First-principles data

compound & space group & case & theory & result \\
\hline
Co2FeNi6 & C2/m & - & BLYP & average DOS within approximately ±0.2 eV of the Fermi level 1.079 states/eV per atom; degree of spin polarisation around EF -70.77 %; maximum local spin moment 2.639 μB \\
WAl2 & P6422 & at 6 GPa & r2SCAN meta-GGA & average DOS within approximately ±0.2 eV of the Fermi level 0.677 states/eV per atom \\
Ni2Ag2In5Bi & P3m1 & (0001) biaxial strain, ε = +3% & optB88-vdW & average DOS within approximately ±0.2 eV of the Fermi level 0.475 states/eV per atom \\
LaAg4In & Cmmm & - & DFT (PBEsol) & average DOS within approximately ±0.2 eV of the Fermi level 0.488 states/eV per atom \\
Zr5Tl & Cmmm & (010) biaxial strain, ε = +0.8% & r2SCAN meta-GGA & average DOS within approximately ±0.2 eV of the Fermi level 1.129 states/eV per atom; ΔE vs. the undeformed cell 0.969 meV atom⁻¹; average in-plane normal stress (+ tensile, − compressive) 0.692 GPa \\
tantalum monophosphide & Cmcm & - & r2SCAN meta-GGA & average DOS within approximately ±0.2 eV of the Fermi level 0.407 states/eV per atom; mean carrier speed at the Fermi energy 5.468 10⁵ m/s \\
nickel trialuminide & Pmmm & (010) biaxial strain, ε = -1.6% & HSE06 hybrid DFT & average DOS within approximately ±0.2 eV of the Fermi level 0.299 states/eV per atom; mean carrier speed at the Fermi energy 9.727 10⁵ m/s \\
Nb3AlN & Cmcm & - & optB88-vdW & average DOS within approximately ±0.2 eV of the Fermi level 0.572 states/eV per atom \\
NbRh4Al5 & P4/mmm & - & rSCAN & average DOS within approximately ±0.2 eV of the Fermi level 0.298 states/eV per atom \\
TiTaRe3 & Fmm2 & - & mBEEF & average DOS within approximately ±0.2 eV of the Fermi level 0.610 states/eV per atom \\
FeCo3Ni2 & Amm2 & - & HISS & average DOS within approximately ±0.2 eV of the Fermi level 0.248 states/eV per atom; degree of spin polarisation around EF -21.84 %; maximum local spin moment 3.232 μB \\
Fe2PtPd3Ir2 & Pmmm & at the lattice parameters of Fe2PtPd3Ni2 & r2SCAN meta-GGA & average DOS within approximately ±0.2 eV of the Fermi level 0.739 states/eV per atom; degree of spin polarisation around EF 9.76 %; maximum local spin moment 3.352 μB \\